Simulation summary

According to HISS, the (110) surface of Rh2WMg [P4/mmm, No. 123] (film 10.1 angstroms in thickness) has a calculated bandgap of 0.0 eV. At the PET-OMat-S (machine-learned potential) level, Ag6Nb2Ta [R-3m, No. 166] shows a ΔH_f of 0.3 eV/atom. According to LDA, a neutral P_i center in Al2Ga4P3As3 [Pm, No. 6] (24-atom simulation cell, with respect to the elemental phases) (remark: doubtful: it includes the strain energy of another functional's geometry) has a formation energy of 2.7 eV. At the PET-OMat-S (machine-learned potential) level, GaCd2CuS4 [I-42m, No. 121] shows a G_Hill of 24.03 GPa, a polycrystalline Young's modulus (Hill) of 63.85 GPa, a single-crystal elastic constant C11 of 79.99 GPa, a single-crystal elastic constant C12 of 50.92 GPa, a single-crystal elastic constant C13 of 52.63 GPa and a single-crystal elastic constant C33 of 86.68 GPa.